Computed values

Na3As-type Li3P; vdW-DF2 (remark: without LO-TO splitting); highest Γ-point phonon frequency 466 cm^-1